- orthorhombic Mo2C in #60, ζ-Fe2N-type, a shortest and b longest, slip plane (010), shear direction [001], other stresses zero: PBEsol true shear stress (at 1.4% shear strain) 2.18 GPa, true shear stress (at 3.5% shear strain) 5.42 GPa, true shear stress (at 7% shear strain) 10.5 GPa, true shear stress (at 10.5% shear strain) 14.7 GPa, true shear stress (at 14% shear strain) 17.6 GPa, true shear stress (at 17.5% shear strain) 19.6 GPa
- cubic InAs in #216, sheared along [110] on (001), cell otherwise free to relax: RPBE true shear stress (at 21% shear strain) 5.47 GPa, true shear stress (at 24.5% shear strain) 5.95 GPa, true shear stress (at 28% shear strain) 6.25 GPa, true shear stress (at 30% shear strain) 6.29 GPa, true shear stress (at 31.5% shear strain) 6.26 GPa, true shear stress (at 33.2% shear strain) 6.17 GPa